crystal	symmetry	case	functional	frequency ω at which the normalized cumulative κL reaches 50% [cm⁻¹]	frequency ω at which the normalized cumulative κL reaches 90% [cm⁻¹]
Ga4B6O15	R3	at 600 K	r2SCAN	66	129
TiO(IO3)2	Cmc2_1	at T = 300 K	r2SCAN+rVV10	50	312
lanthanum iodide (LaI3)	Cmcm	at T = 600 K	r2SCAN+rVV10	32	93
strontium manganite (SrMnO3)	C222_1	at T = 300 K	r2SCAN+U	101	427
praseodymium arsenate (PrAsO4)	I4_1/a	at T = 600 K	r2SCAN	72	195
MgBe2Se3	Cc	at T = 600 K	r2SCAN	58	148
Cu3Al	Pmmn	at 600 K	r2SCAN	84	142
CuCo4GaS8	F-43m	at T = 600 K	r2SCAN	67	163
beta-yttrium pyrosilicate	C2/m	at T = 600 K	r2SCAN	78	353
CoCr2Se3S	Cm	at T = 300 K	r2SCAN	61	131
rock-salt CaTe	Fm-3m	at 600 K	r2SCAN+rVV10	51	91
ScHBrCl	P6_3mc	at T = 300 K	r2SCAN+rVV10	73	143
beta-FeB	Pnma	at 300 K	r2SCAN	146	207
ordered ZnTe0.25Se0.75	P-43m	at T = 300 K	r2SCAN+rVV10	41	95
V2O3(SeO4)2	C2/c	at T = 300 K	r2SCAN	49	169
Ca2MnZrO6	P2_1/c	at T = 600 K	r2SCAN+U	84	302
zinc silicate (Zn2SiO4)	R-3	at T = 600 K	r2SCAN	54	117
WAl4	Cm	at T = 300 K	r2SCAN	65	165
BaGeOF4	Pbcm	at T = 300 K	r2SCAN	52	302
Zn2In2S5	P6_3mc	at T = 300 K	r2SCAN+rVV10	44	104
yttrium tetraboride (YB4)	P4/mbm	at T = 300 K	r2SCAN	89	363
Ba2Bi2Si4O13	C2/c	at 600 K	r2SCAN	40	388
Ba4Nb2WO12	R3m	at T = 600 K	r2SCAN	54	310
InAlSeS2	Cmc2_1	at T = 600 K	r2SCAN+rVV10	38	116
Li2Cu3(SeO3)2(SeO4)2	C2/c	at 600 K	r2SCAN	39	111
PtGe2Te2S2	C2/m	at 600 K	r2SCAN+rVV10	43	115
CuRuTeO6	C2/c	at T = 600 K	r2SCAN	67	240
SrCu2O3	Cmmm	at T = 300 K	r2SCAN	76	243
AuCrSe4	P2/m	at T = 300 K	r2SCAN	52	97
Ca2BiAlO6	P21/c	at 600 K	r2SCAN	67	263
AgCdGaTe3	Cm	at T = 300 K	r2SCAN+rVV10	22	74
EuSnSbO6	P312	at T = 300 K	r2SCAN	70	204